r2SCAN shifted to the HSE06 gap predicts that Ge₂TeS (space group P2₁/m) has a calculated offset of the absorption onset above the band gap of 0.33 eV and a threshold energy for direct absorption of 10 per micrometer of 1.33 eV.
r2SCAN+rVV10 shifted to the HSE06 gap predicts that Tl3Y3HfS8 (space group R-3m) has a calculated offset of the absorption onset above the band gap of 1.02 eV, a threshold energy for direct absorption of 10 per micrometer of 3.29 eV, a direct absorption coefficient at 589 nm of 0.020 per μm and an ideal solar conversion efficiency of a 0.5 micron thick PV cell without phonon-assisted absorption of 5.6 %.